DFT results

| Formula | Space group | System | Method | Result |
|---|---|---|---|---|
| ScNi3 | P41212 | (100) surface | r²SCAN | E_surf 2.1 J m-2 |
| In2SeS | P63mc | - | r²SCAN+rVV10 | net spin moment 0.0 μ_B/atom |
| ScIn7Ge7O24(CO4) | P1 | (100) facet | r²SCAN | E_surf 1.0 J m-2 |
| Zr8Nb8SnSb7 | P4mm | - | r²SCAN | formation energy from the elements -0.6 eV per atom |
| Zr2Si3(001) | Pmma | - | r²SCAN | E_surf 1.8 J m-2 |
| CoNi2Ga3 | P-3m1 | no spin | r²SCAN | average volume per atom 12 Å3/atom |
| CsSe4S5 | P-1 | - | r²SCAN+rVV10 | ρ 3.33 g/cm^3; formation energy with respect to competing phases 66 meV atom⁻¹; E_coh 2.91 eV per atom |
| LaCuSb2 | I4/mmm | - | r²SCAN | formation energy from the elements -0.8 eV per atom |
| Gd2RhAg | P4/mmm | (103) surface | r²SCAN | E_vac − EF 3.1 eV |
| LiBe2BS4 | Pmn21 | - | HSE | formation energy from the elements -1.0 eV per atom |
| W3NiGa2C(110) | Fd-3m | without spin polarization | GGA-PBEsol | E_surf 2.5 J m-2 |
| KB4N4 | P-6m2 | - | r²SCAN+rVV10 | ρ 1.43 g/cm^3; formation energy with respect to competing phases 54 meV atom⁻¹; E_coh 6.23 eV per atom; density of states at the Fermi level 0.10 per eV per atom |